DFT results

* Li and Hf co-doped wurtzite GaN (8.33% and 16.7% of cation sites, respectively), unstressed, one Ga₃₆Hf₈Li₄N₄₈ SQS, +P to −P along the lowest unconstrained path located, 48 f.u. switched: r2SCAN+rVV10 volume per cation site (TS) 24.20 Å^3, axial ratio c/a of the saddle-point configuration 1.593, computed Eg (at the transition state) 1.57 eV
* zinc blende AlN with Ga on 8.33% of the cation sites and La on 8.33% of the cation sites, stress-free, one quasi-random Al40Ga4La4N48 cell: r2SCAN+rVV10 unit-cell volume per cation site 22.37 Å^3
* Gd- and F-doped o-HfO₂ (Pca2₁), Gd on 6.25% of cation sites and F on 3.12% of anion sites, zero external stress, one special quasi-random Hf₃₀Gd₂O₆₂F₂ cell, domain-wall-free switching with interchange of the spacer and polar layers: r2SCAN+rVV10 (remark: another path to the same state is lower; 4f levels left out) volume per cation site (TS) 35.65 Å^3, computed Eg (at the transition state) 5.50 eV
* polar orthorhombic (Pca21) ZrO2 with Ti on 12.5% of the cation sites, clamped to the polar phase's (111) plane at 0% biaxial strain, in its own lowest orientation, one quasi-random Zr28Ti4O64 cell: r2SCAN+rVV10 unit-cell volume per cation site 33.33 Å^3, average in-plane normal stress, (σ1 + σ2)/2, tension positive -0.4 GPa
* Al:Hf₀.₇₅Zr₀.₂₅O₂ in the antipolar Pbca phase, 6.25 cation% Al, with compensating V_O on 1.56% of O sites, cell and ions relaxed to zero stress, single Hf₂₃Zr₇Al₂O₆₃ SQS cell: r2SCAN+rVV10 unit-cell volume per cation site 32.74 Å^3
* wurtzite AlN with Mg on 16.7% of the cation sites and Ti on 16.7% of the cation sites, (0001) film at 0% biaxial strain, one quasi-random Al32Mg8Ti8N48 cell, lowest unconstrained path found for polarization reversal in 48 formula units: r2SCAN+rVV10 volume per cation site (TS) 22.08 Å^3, axial ratio c/a of the saddle-point configuration 1.577, computed Eg (at the transition state) 1.86 eV
* polar orthorhombic Hf₀.₅Zr₀.₅O₂ (space group 29) with cation-site Gd at 12.5% and compensating O vacancies on 3.12% of the O sublattice, (111) film, 0% biaxial strain, one Hf₁₄Zr₁₄Gd₄O₆₂ SQS, lowest-barrier unconstrained switching path found, 32 f.u.: r2SCAN+rVV10 (remark: 4f levels left out) volume per cation site (TS) 34.41 Å^3, computed Eg (at the transition state) 3.75 eV
* La,Nb-codoped polar orthorhombic ZrO₂ (Pca2₁) with 6.25% La and 6.25% Nb on the cation sites, -2% biaxially strained (001) film, disorder represented by a single Zr₂₈La₂Nb₂O₆₄ SQS, concerted polarization flip along the tetragonal pathway: r2SCAN+rVV10 volume per cation site (TS) 33.64 Å^3, computed Eg (at the transition state) 3.70 eV
* polar orthorhombic (Pca21) Hf0.5Zr0.5O2 with Ga on 3.12% of the cation sites and P on 3.12% of the cation sites, stress-free, one quasi-random Hf15Zr15GaPO64 cell: r2SCAN+rVV10 unit-cell volume per cation site 33.56 Å^3, avg. polar displacement of anions vs. ideal fluorite lattice sites 0.243 angstrom
* hexagonal wurtzite AlN having Mg on 12.5% of its cation sites and compensating vacancies on 4.17% of its N sites, unstressed, one Al₄₂Mg₆N₄₆ SQS, +P to −P along the lowest unconstrained path located, 48 f.u. switched: r2SCAN+rVV10 volume per cation site (TS) 21.76 Å^3, axial ratio c/a of the saddle-point configuration 1.594, computed Eg (at the transition state) 1.07 eV
* Sr and Ge co-doped wurtzite GaN (4.17% and 4.17% of cation sites, respectively), zero pressure, single Ga₄₄Sr₂Ge₂N₄₈ SQS realization, uniform (no nucleation or domain walls) switching through the layered hexagonal structure: r2SCAN+rVV10 volume per cation site (TS) 22.76 Å^3, axial ratio c/a of the saddle-point configuration 1.409, computed Eg (at the transition state) 1.64 eV
* polar orthorhombic (Pca21) Hf0.5Zr0.5O2 with Ce on 12.5% of the cation sites, (111) film at -2% biaxial strain, one quasi-random Hf14Zr14Ce4O64 cell, uniform polarization reversal through the tetragonal structure: r2SCAN+rVV10 volume per cation site (TS) 34.02 Å^3, computed Eg (at the transition state) 2.55 eV
* polar orthorhombic HfO₂ (space group 29) with cation-site Ca at 6.25% and compensating O vacancies on 3.12% of the O sublattice, (111) film, 0% biaxial strain, Hf₃₀Ca₂O₆₂ SQS cell, homogeneous polarization switching with polar and spacer layers interchanged: r2SCAN+rVV10 volume per cation site (TS) 33.39 Å^3, computed Eg (at the transition state) 4.30 eV
* zinc blende Al0.67Sc0.33N with Si on 4.17% of the cation sites and C on 4.17% of the anion sites, stress-free, one quasi-random Al30Sc16Si2C2N46 cell: r2SCAN+rVV10 unit-cell volume per cation site 23.24 Å^3
* polar orthorhombic Hf₀.₅Zr₀.₅O₂ (space group 29) with cation-site Mg at 6.25% and compensating O vacancies on 3.12% of the O sublattice, polar-phase (001) in-plane lattice, ε∥ = -2%, this phase in its lowest-energy epitaxial orientation, single quasirandom Hf₁₅Zr₁₅Mg₂O₆₂ supercell: r2SCAN+rVV10 unit-cell volume per cation site 33.22 Å^3, average in-plane normal stress, (σ1 + σ2)/2, tension positive -2.4 GPa
* ferroelectric orthorhombic HfO₂ (space group Pca21) with 3.12% of the anion sites occupied by Se, Hf₃₂O₆₂Se₂ cell relaxed to zero stress, P reversal in 32 f.u., lowest-energy path obtained with no constraints imposed: r2SCAN+rVV10 volume per cation site (TS) 33.94 Å^3, computed Eg (at the transition state) 2.76 eV
* Mg,Ta-codoped polar orthorhombic ZrO₂ (Pca2₁) with 3.12% Mg and 6.25% Ta on the cation sites, unstressed, one Zr₂₉Ta₂MgO₆₄ SQS, +P to −P along the lowest unconstrained path located, 32 f.u. switched: r2SCAN+rVV10 volume per cation site (TS) 33.77 Å^3, computed Eg (at the transition state) 4.36 eV
* rs-GaN with 25 cation% Mg and 8.33 cation% Mo, cell and ions relaxed to zero stress, single Ga₃₂Mg₁₂Mo₄N₄₈ SQS cell: r2SCAN+rVV10 unit-cell volume per cation site 19.39 Å^3
* rock salt GaN with Be on 4.17% of the cation sites and Si on 4.17% of the cation sites, stress-free, one quasi-random Ga44Be2Si2N48 cell: r2SCAN+rVV10 unit-cell volume per cation site 18.45 Å^3
* Be and Ge co-doped wurtzite GaN (12.5% and 12.5% of cation sites, respectively), unstressed, one Ga₃₆Be₆Ge₆N₄₈ SQS, +P to −P along the lowest unconstrained path located, 48 f.u. switched: r2SCAN+rVV10 volume per cation site (TS) 22.14 Å^3, axial ratio c/a of the saddle-point configuration 1.651, computed Eg (at the transition state) 2.09 eV
* Zn and Hf co-doped wurtzite AlN (8.33% and 8.33% of cation sites, respectively), (0001) film, +1% biaxial strain, one Al₄₀Zn₄Hf₄N₄₈ SQS, lowest-barrier unconstrained switching path found, 48 f.u.: r2SCAN+rVV10 volume per cation site (TS) 22.06 Å^3, axial ratio c/a of the saddle-point configuration 1.565, computed Eg (at the transition state) 2.83 eV
* Al₀.₇₅Sc₀.₂₅N (wurtzite), Zr content 6.25% of cation sites, compensating cation vacancies 2.08% of cation sites, (0001) film, -3% biaxial strain, one Al₃₂Sc₁₂Zr₃N₄₈ SQS, lowest-barrier unconstrained switching path found, 48 f.u.: r2SCAN+rVV10 volume per cation site (TS) 22.79 Å^3, axial ratio c/a of the saddle-point configuration 1.641, computed Eg (at the transition state) 2.75 eV
* polar orthorhombic HfO₂ (space group 29) with cation-site Y at 12.5% and compensating O vacancies on 3.12% of the O sublattice, 0% biaxially strained (001) film, disorder represented by a single Hf₂₈Y₄O₆₂ SQS, concerted polarization flip along the tetragonal pathway: r2SCAN+rVV10 (remark: the tetragonal structure is distorted) volume per cation site (TS) 33.80 Å^3, computed Eg (at the transition state) 4.49 eV
* polar orthorhombic (Pca21) ZrO2 with Nd on 6.25% of the cation sites and compensating vacancies on 1.56% of the O sites, clamped to the polar phase's (001) plane at +2% biaxial strain, in its own lowest orientation, one quasi-random Zr30Nd2O63 cell: r2SCAN+rVV10 unit-cell volume per cation site 35.19 Å^3, average in-plane normal stress, (σ1 + σ2)/2, tension positive 5.3 GPa
* polar orthorhombic Hf₀.₅Zr₀.₅O₂ (space group 29) with cation-site Tm at 6.25% and compensating O vacancies on 1.56% of the O sublattice, cell and ions relaxed to zero stress, single Hf₁₅Zr₁₅Tm₂O₆₃ SQS cell: r2SCAN+rVV10 unit-cell volume per cation site 33.80 Å^3, avg. polar displacement of anions vs. ideal fluorite lattice sites 0.273 angstrom
* wurtzite AlN with Ga on 16.7% of the cation sites and Gd on 16.7% of the cation sites, stress-free, one quasi-random Al32Ga8Gd8N48 cell, lowest unconstrained path found for polarization reversal in 48 formula units: r2SCAN+rVV10 (remark: 4f levels left out) volume per cation site (TS) 23.74 Å^3, axial ratio c/a of the saddle-point configuration 1.592, computed Eg (at the transition state) 2.88 eV
* polar orthorhombic Hf₀.₅Zr₀.₅O₂ (space group 29) with cation-site Er at 6.25% and compensating O vacancies on 1.56% of the O sublattice, 0% biaxially strained (001) film, disorder represented by a single Hf₁₅Zr₁₅Er₂O₆₃ SQS, concerted polarization flip along the tetragonal pathway: r2SCAN+rVV10 (remark: 4f levels left out) volume per cation site (TS) 33.85 Å^3, computed Eg (at the transition state) 4.25 eV
* antipolar orthorhombic (Pbca) Hf0.5Zr0.5O2 with N on 1.56% of the anion sites and F on 1.56% of the anion sites, cell and ions relaxed to zero stress, single Hf₁₆Zr₁₆O₆₂NF SQS cell: r2SCAN+rVV10 unit-cell volume per cation site 33.35 Å^3
* antipolar orthorhombic Pbca Hf₀.₅Zr₀.₅O₂ with cation fractions of 6.25% strontium and 12.5% niobium, cell and ions relaxed to zero stress, single Hf₁₃Zr₁₃Nb₄Sr₂O₆₄ SQS cell: r2SCAN+rVV10 unit-cell volume per cation site 33.57 Å^3
* vacancy-compensated Ce-doped rocksalt ZnO (Ce on 4.17% and vacancies on 4.17% of all cation sites), cell and ions relaxed to zero stress, single Zn₄₄Ce₂O₄₈ SQS cell: r2SCAN+rVV10 unit-cell volume per cation site 19.63 Å^3
* polar orthorhombic Hf₀.₅Zr₀.₅O₂ (space group 29) with cation-site Sr at 3.12% and compensating O vacancies on 1.56% of the O sublattice, (111) film, +1% biaxial strain, Zr₁₆Hf₁₅SrO₆₃ SQS cell, homogeneous polarization switching with polar and spacer layers interchanged: r2SCAN+rVV10 volume per cation site (TS) 34.01 Å^3, computed Eg (at the transition state) 4.32 eV
* rock salt AlN with Zn on 12.5% of the cation sites and W on 4.17% of the cation sites, stress-free, one quasi-random Al40Zn6W2N48 cell: r2SCAN+rVV10 unit-cell volume per cation site 17.14 Å^3